DFT results

monoclinic ZrO2 (P21/c), La on Zr's site next to Ta on Zr's site, charge -1, spin 1/2, about C1 symmetry, nucleus: Zr with 7 O at 2.05 to 2.27 Å, 3.41 Å from the atom with the most spin | HSE (remark: hardly checked against measurements for such a metal; the isotropic part is numerically unsure by about 3 MHz; the isotropic part lacks core polarization) | isotropic ⁹¹Zr hyperfine coupling a: -12.7 MHz